Calculated properties

low-density a-InGaZnO$_{4}$ model with ρ = 4.75 g·cm⁻³, Zn atom (neighbours O at 1.93, 1.93 and 2.00 Å; H at 1.75 Å; nearest metal Ga at 2.85 Å; 1.75 Å from the defect) at an O vacancy holding one H (charge 0; as H on metal; the missing O was bonded to 3 In; nearest metals In at 1.8 Å, In at 2.0 Å, In at 2.2 Å, Zn at 3.1 Å and Zn at 3.3 Å); HSE06 on r2SCAN geometries (remark: a learned potential made the glass; it may ionize in a larger cell; this form is never the stable one in HSE06); s-channel spin population in the atom's projector augmented-wave sphere: 0.014 electrons; p-electron spin moment of the atom within its PAW sphere: 0.020 electrons; d-orbital spin population in the atom's PAW sphere: 0.007 electrons
amorphous In-Ga-Zn oxide (In:Ga:Zn = 5:1:3), H atom (neighbours Zn at 1.63 Å (which has 3 O), Zn at 1.77 Å (4 O); nearest O at 2.71 and 2.71 Å) at an O vacancy holding one H (charge 0; as H on metal; the missing O was bonded to 2 In and 2 Zn; nearest metals Zn at 2.0 Å, In at 2.1 Å, In at 2.1 Å, Zn at 3.2 Å and Zn at 3.5 Å); DFT-r2SCAN (remark: a learned potential made the glass; it may ionize in a larger cell; this form is never the stable one in HSE06); s-channel spin population in the atom's projector augmented-wave sphere: 0.017 electrons
Ga-Zn-O in the amorphous phase (Ga:Zn at. ratio 1:5), O atom (neighbours Zn at 1.86 Å (which has 2 O), Zn at 1.92 Å (4 O), Zn at 1.92 Å (4 O); 3.04 Å from the defect) at an O vacancy holding one H (charge 0; as H on metal; the missing O was bonded to 1 Ga and 3 Zn; nearest metals Zn at 1.6 Å, Ga at 1.9 Å, Zn at 2.3 Å, Zn at 2.3 Å and Ga at 3.2 Å); DFT-r2SCAN (remark: a learned potential made the glass; it may ionize in a larger cell; this form is never the stable one in HSE06); s-channel spin population in the atom's projector augmented-wave sphere: 0.006 electrons; p-electron spin moment of the atom within its PAW sphere: 0.037 electrons
amorphous In-Ga-Zn oxide (In:Ga:Zn = 2:1:1), O atom (neighbours Ga at 1.83 Å (which has 3 O), Zn at 1.99 Å (4 O), In at 2.18 Å (6 O); 3.35 Å from the defect) at an O vacancy with one H 3.2 Å away (charge 0; as H on metal; the missing O was bonded to 2 Ga and 1 Zn; the metals nearest to the vacant site are Ga at 1.8 Å, In at 1.9 Å, Zn at 1.9 Å, Ga at 3.2 Å and Ga at 3.3 Å); HSE06 on r2SCAN geometries (remark: a learned potential made the glass; this form is never the stable one in HSE06); s-channel spin population in the atom's projector augmented-wave sphere: 0.005 electrons; p-electron spin moment of the atom within its PAW sphere: 0.060 electrons
amorphous indium gallium zinc oxide with an atomic ratio of In:Ga:Zn = 1:2:1, H atom (neighbours Ga at 1.58 Å (which has 3 O); nearest O at 2.45 and 2.64 Å) at an O vacancy with one H 2.0 Å away (charge 0; as H on metal; the missing O was bonded to 2 Ga and 1 Zn; the metals nearest to the vacant site are Ga at 1.6 Å, Zn at 2.1 Å, Ga at 2.3 Å, Ga at 3.1 Å and Zn at 3.1 Å); DFT-r2SCAN (remark: a learned potential made the glass; this form is never the stable one in HSE06); s-channel spin population in the atom's projector augmented-wave sphere: 0.010 electrons
In-Zn-O in the amorphous phase (In:Zn at. ratio 5:1), In atom (neighbours O at 2.13, 2.18, 2.18, 2.18, 2.19 and 2.29 Å; nearest metal In at 3.09 Å; 4.64 Å from the defect) at an O vacancy with one H 2.5 Å away (charge 0; as H on metal; the missing O was bonded to 3 In and 1 Zn; the metals nearest to the vacant site are In at 2.0 Å, In at 2.4 Å, In at 2.5 Å, In at 2.5 Å and Zn at 3.7 Å); LAK on r2SCAN geometries (remark: a learned potential made the glass; it may ionize in a larger cell; this form is never the stable one in HSE06); s-channel spin population in the atom's projector augmented-wave sphere: 0.002 electrons; p-electron spin moment of the atom within its PAW sphere: 0.000 electrons; d-orbital spin population in the atom's PAW sphere: 0.001 electrons
amorphous indium gallium zinc oxide with an atomic ratio of In:Ga:Zn = 1:1:2, Ga atom (neighbours O at 1.85, 1.86, 1.87 and 1.92 Å; nearest metal Zn at 2.81 Å; 4.06 Å from the defect) at an O vacancy with one H 4.3 Å away (charge 0; as H on metal; the missing O was bonded to 2 In and 2 Zn; the metals nearest to the vacant site are Zn at 1.9 Å, In at 2.1 Å, Zn at 2.2 Å, Zn at 2.6 Å and Zn at 3.2 Å); DFT-r2SCAN (remark: a learned potential made the glass; it may ionize in a larger cell; this form is never the stable one in HSE06); s-channel spin population in the atom's projector augmented-wave sphere: 0.006 electrons; p-electron spin moment of the atom within its PAW sphere: 0.005 electrons; d-orbital spin population in the atom's PAW sphere: 0.001 electrons
Ga-Zn-O in the amorphous phase (Ga:Zn at. ratio 1:2), O atom (neighbours Ga at 1.89 Å (which has 5 O), Ga at 1.90 Å (3 O), Zn at 1.95 Å (4 O); 2.78 Å from the defect) at an O vacancy (charge +1; the missing O was bonded to 1 Ga and 2 Zn; nearest metals Ga at 1.6 Å, Zn at 1.9 Å, Zn at 2.1 Å, Ga at 2.9 Å and Zn at 3.4 Å); HSE06 on r2SCAN geometries (remark: a learned potential made the glass; this form is never the stable one in HSE06); s-channel spin population in the atom's projector augmented-wave sphere: 0.007 electrons; p-electron spin moment of the atom within its PAW sphere: 0.047 electrons
amorphous indium gallium zinc oxide with an atomic ratio of In:Ga:Zn = 3:1:1, In atom (neighbours O at 2.05, 2.21 and 2.24 Å; H at 1.85 Å; nearest metal Ga at 3.03 Å; 1.69 Å from the defect) at an O vacancy with one H 2.2 Å away (charge 0; as H on metal; the missing O was bonded to 2 In and 1 Ga; the metals nearest to the vacant site are In at 1.7 Å, Ga at 1.9 Å, In at 2.9 Å, Zn at 3.2 Å and In at 3.4 Å); LAK on r2SCAN geometries (remark: a learned potential made the glass; it may ionize in a larger cell; this form is never the stable one in HSE06); s-channel spin population in the atom's projector augmented-wave sphere: 0.038 electrons; p-electron spin moment of the atom within its PAW sphere: 0.042 electrons; d-orbital spin population in the atom's PAW sphere: 0.012 electrons
Ga-Zn-O in the amorphous phase (Ga:Zn at. ratio 5:1), Ga atom (neighbours O at 1.80, 1.83, 1.88 and 1.89 Å; nearest metal Ga at 3.07 Å; 4.41 Å from the defect) at an O vacancy with one H 2.3 Å away (charge 0; as H on metal; the missing O was bonded to 3 Ga; the metals nearest to the vacant site are Ga at 1.6 Å, Ga at 1.7 Å, Ga at 1.9 Å, Zn at 3.2 Å and Ga at 3.3 Å); LAK on r2SCAN geometries (remark: a learned potential made the glass; this form is never the stable one in HSE06); s-channel spin population in the atom's projector augmented-wave sphere: 0.010 electrons; p-electron spin moment of the atom within its PAW sphere: 0.011 electrons; d-orbital spin population in the atom's PAW sphere: 0.002 electrons
amorphous In-Ga-Zn oxide (In:Ga:Zn = 1:4:1), Ga atom (neighbours O at 1.84, 1.86, 1.87 and 1.89 Å; nearest metal Ga at 2.84 Å; 6.2 Å from the defect) at an O vacancy holding one H (charge 0; as H on metal; the missing O was bonded to 1 In, 1 Ga and 1 Zn; nearest metals Zn at 2.3 Å, Ga at 2.4 Å, In at 2.6 Å, Ga at 2.9 Å and Zn at 3.1 Å); DFT-r2SCAN (remark: a learned potential made the glass; this form is never the stable one in HSE06); s-channel spin population in the atom's projector augmented-wave sphere: 0.003 electrons; p-electron spin moment of the atom within its PAW sphere: 0.002 electrons; d-orbital spin population in the atom's PAW sphere: 0.001 electrons
amorphous indium gallium zinc oxide with an atomic ratio of In:Ga:Zn = 1:3:6, O atom (neighbours Ga at 1.82 Å (which has 3 O), Zn at 2.06 Å (5 O), In at 2.10 Å (5 O); 3.1 Å from the defect) at an O vacancy holding one H (charge 0; as H on metal; the missing O was bonded to 1 In, 2 Ga and 1 Zn; nearest metals Zn at 1.7 Å, Ga at 1.9 Å, Ga at 2.3 Å, In at 2.7 Å and Ga at 3.2 Å); HSE06 on r2SCAN geometries (remark: a learned potential made the glass; it may ionize in a larger cell; this form is never the stable one in HSE06); s-channel spin population in the atom's projector augmented-wave sphere: 0.008 electrons; p-electron spin moment of the atom within its PAW sphere: 0.046 electrons
amorphous In-Ga-Zn oxide (In:Ga:Zn = 3:2:1), Zn atom (neighbours O at 1.94, 1.96 and 2.04 Å; nearest metal Ga at 2.55 Å; 1.87 Å from the defect) at an O vacancy holding one H (charge 0; as H on metal; the missing O was bonded to 1 In, 1 Ga and 2 Zn; nearest metals Zn at 1.9 Å, Ga at 1.9 Å, Zn at 2.4 Å, In at 2.4 Å and Ga at 2.6 Å); LAK on r2SCAN geometries (remark: a learned potential made the glass; this form is never the stable one in HSE06); s-channel spin population in the atom's projector augmented-wave sphere: 0.043 electrons; p-electron spin moment of the atom within its PAW sphere: 0.057 electrons; d-orbital spin population in the atom's PAW sphere: 0.022 electrons
amorphous indium gallium zinc oxide with an atomic ratio of In:Ga:Zn = 2:3:1, O atom (neighbours Ga at 1.87 Å (which has 4 O), In at 2.09 Å (4 O), In at 2.14 Å (5 O); 2.57 Å from the defect) at an O vacancy with one H 3.3 Å away (charge 0; as H on metal; the missing O was bonded to 2 In, 1 Ga and 1 Zn; the metals nearest to the vacant site are In at 1.9 Å, In at 2.0 Å, In at 2.6 Å, In at 2.8 Å and Ga at 3.4 Å); LAK on r2SCAN geometries (remark: a learned potential made the glass; this form is never the stable one in HSE06); s-channel spin population in the atom's projector augmented-wave sphere: 0.007 electrons; p-electron spin moment of the atom within its PAW sphere: 0.074 electrons
Ga-Zn-O in the amorphous phase (Ga:Zn at. ratio 1:1), Ga atom (neighbours O at 1.83, 1.83, 1.86 and 1.86 Å; nearest metal Ga at 3.05 Å; 4.16 Å from the defect) at an O vacancy with one H 3.2 Å away (charge 0; as H on metal; the missing O was bonded to 2 Ga and 1 Zn; the metals nearest to the vacant site are Ga at 1.6 Å, Zn at 1.7 Å, Zn at 2.6 Å, Ga at 3.1 Å and Ga at 3.2 Å); DFT-r2SCAN (remark: a learned potential made the glass; this form is never the stable one in HSE06); s-channel spin population in the atom's projector augmented-wave sphere: 0.002 electrons; p-electron spin moment of the atom within its PAW sphere: 0.002 electrons; d-orbital spin population in the atom's PAW sphere: 0.001 electrons
Ga-Zn-O in the amorphous phase (Ga:Zn at. ratio 2:1), O atom (neighbours Ga at 1.80 Å (which has 3 O), Ga at 1.84 Å (4 O), Zn at 2.00 Å (4 O); 2.81 Å from the defect) at an O vacancy (charge +1; the missing O was bonded to 2 Ga and 1 Zn; nearest metals Ga at 1.7 Å, Ga at 1.7 Å, Zn at 2.1 Å, Zn at 3.6 Å and Zn at 3.8 Å); LAK on r2SCAN geometries (remark: a learned potential made the glass; this form is never the stable one in HSE06); s-channel spin population in the atom's projector augmented-wave sphere: 0.004 electrons; p-electron spin moment of the atom within its PAW sphere: 0.051 electrons
amorphous In-Zn oxide (In:Zn = 1:5), O atom (neighbours Zn at 1.96 Å (which has 4 O), In at 2.09 Å (5 O), Zn at 2.12 Å (5 O), In at 2.19 Å (4 O); 3.59 Å from the defect) at an O vacancy holding one H (charge 0; as H on metal; the missing O was bonded to 3 In; nearest metals In at 2.1 Å, In at 2.2 Å, In at 2.8 Å, In at 3.5 Å and Zn at 3.6 Å); DFT-r2SCAN (remark: a learned potential made the glass; it may ionize in a larger cell; this form is never the stable one in HSE06); s-channel spin population in the atom's projector augmented-wave sphere: 0.006 electrons; p-electron spin moment of the atom within its PAW sphere: 0.050 electrons
amorphous indium gallium zinc oxide with an atomic ratio of In:Ga:Zn = 1:1:4, In atom (neighbours O at 2.03 and 2.05 Å; H at 2.30 Å; nearest metal Zn at 3.17 Å; 2.3 Å from the defect) with the most spin in its sphere at an O vacancy holding one H (charge 0; as H on metal; the missing O was bonded to 1 In and 2 Zn; nearest metals Zn at 1.8 Å, Zn at 1.9 Å, In at 2.5 Å, Zn at 2.8 Å and In at 3.0 Å); HSE06 on r2SCAN geometries (remark: a learned potential made the glass; this form is never the stable one in HSE06); s-channel spin population in the atom's projector augmented-wave sphere: 0.217 electrons; p-electron spin moment of the atom within its PAW sphere: 0.090 electrons; d-orbital spin population in the atom's PAW sphere: 0.003 electrons
In-Ga-O in the amorphous phase (In:Ga at. ratio 1:2), H atom (neighbours In at 1.79 Å (which has 4 O), In at 2.27 Å (5 O); nearest O at 2.29 and 2.72 Å) at an O vacancy holding one H (charge 0; as H on metal; the missing O was bonded to 4 In; nearest metals In at 2.0 Å, In at 2.3 Å, In at 2.4 Å, Ga at 3.4 Å and Ga at 3.6 Å); HSE06 on r2SCAN geometries (remark: a learned potential made the glass; it may ionize in a larger cell; this form is never the stable one in HSE06); s-channel spin population in the atom's projector augmented-wave sphere: 0.005 electrons